Au3AgIn (space group P3m1), (11-20) surface, 9.2 Å film by LDA (remark: doubtful: it includes the strain energy of another functional's geometry) -> surface energy 1.1 J/m²
hexagonal NbWS2Te2 (space group P-6m2, no. 187), W-site In (InW), 1 out of 4 by PET-OMat-S (machine-learned potential) (remark: doubtful: it includes the strain energy of another functional's geometry) -> substitution energy 2.9 eV
trigonal GeSi2 (space group P3m1, no. 156), Si-site As (AsSi) (next to 4 Si), 1 out of 16 by MS2 (remark: doubtful: it includes the strain energy of another functional's geometry) -> substitution energy 0.7 eV
Nb2Cd3Sb2P2 (space group Cmm2) by r2SCAN (remark: doubtful: the cell and its end members may not have kept one structure) -> energy of mixing from Nb2Cd3P4 and Nb2Cd3Sb4 in the P-43m structure -22.45 meV/atom
monoclinic TiNbGe2Si2 (space group C2, no. 5), (100) surface, 8.5 Å thick by PBEsol -> density of states within about 0.2 eV of the Fermi level 0.582 states/eV per atom
Co3NiSi8 (space group Pmmm), neutral Si vacancy (next to 4 Co), 24-atom cell by PBE -> mean outward shift of the defect site's first shell of neighbours -0.093 Å, largest shift of a host atom 0.115 Å
rhombohedral Pb2HfZrO6 (lead hafnium zirconium oxide) (space group R3m, no. 160), neutral Pb vacancy (VPb) (site 2 of 2), 30-atom supercell, referenced to the pure elements by MACE-MPA-0+D3(BJ) (machine-learned potential) -> formation energy 4.0 eV
monoclinic GaAl2P3 (gallium aluminum phosphide) (space group Cc, no. 9), (010) surface, 11.7 Å thick by optB88-vdW -> electron affinity 4.3 eV
cubic MgCdIn4O8 (magnesium cadmium indium oxide) (space group F-43m, no. 216), neutral Mg-on-In antisite defect (MgIn), 28-atom supercell, referenced to the pure elements by r2SCAN (remark: doubtful: it includes the strain energy of another functional's geometry) -> formation energy 0.0 eV
Ag2CuIn (space group P3m1), (11-20) surface, 6.0 Å film by r2SCAN -> calculated band gap 0.0 eV
defect chalcopyrite ZnIn2Te4 by PET-OMAD-S (machine-learned potential) -> volume 33 Å³ per atom
orthorhombic SnSiO4 (space group Cmmm, no. 65), neutral Sn vacancy (VSn), 24-atom supercell, referenced to the pure elements by r²SCAN+D3(BJ) (remark: doubtful: it includes the strain energy of another functional's geometry) -> formation energy 10.4 eV